First-principles data

An O atom (bonded to 1 Ga and 3 Zn; 2.88 Å from the defect) at an O vacancy holding one H (charge +1; as H on metal; the missing O was bonded to 1 Ga and 2 Zn; nearest metals Ga at 1.5 Å, Zn at 2.0 Å, Zn at 2.6 Å, Ga at 2.9 Å and Ga at 2.9 Å) in a-InGaZnO4 (cooling rate 3 K/ps) was studied in r2SCAN meta-GGA (remark: not checked against measurements; a learned potential made the glass; includes a lasting rearrangement of the glass; without the cell's charged background, about 0.2 eV higher per unit of positive charge; with the core hole its sign may differ), where its initial-state O 1s binding energy relative to the average for oxygen in the defect-free film equals 0.21 eV and its initial-state O 1s core-level binding energy shift relative to the same atom in the defect-free structure equals -0.05 eV.